Computed values

Within PET-OMat-S (machine-learned potential), C1 N3 Zr4(010) surface (space group No. 12) (4.9 Å thick film) is found to have a γ_surf of 2.71 J/m2.
B1 C1 Mg1(11-20) surface (space group No. 187) (10.0 Å thick film) was studied in PW91 (remark: doubtful: it includes the strain energy of another functional's geometry), where its γ_surf equals 1.43 J/m2.
Within MACE-MPA-0 (machine-learned potential), the (100) surface of Hg2ZnTe3 (space group Imm2) (9.1 Å film) is found to have a γ_surf of 0.11 J/m2.
Within r2SCAN meta-GGA, the (11-20) surface of ScCu2N2Cl (space group P-6m2) (7.9 Å film) is found to have a γ_surf of 0.59 J/m2.
Within DFT-LDA, C1 N1 Nb1 Ta1(11-20) surface (space group No. 156) (7.5 Å thick film) (remark: doubtful: it includes the strain energy of another functional's geometry) is found to have a γ_surf of 3.67 J/m2.
gallium nitride(11-20) surface (space group No. 166) (4.7 Å thick film) was studied in PET-OMat-S (machine-learned potential), where its γ_surf equals 1.25 J/m2.
MnP-type platinum monogermanide(001) surface (space group No. 62) (12.2 Å thick film) was studied in DFT-LDA (remark: doubtful: it includes the strain energy of another functional's geometry), where its γ_surf equals 1.49 J/m2.
Au1 Co1 Si2(100) surface (space group No. 31) (7.0 Å thick film) was studied in PET-OMat-S (machine-learned potential), where its γ_surf equals 1.22 J/m2.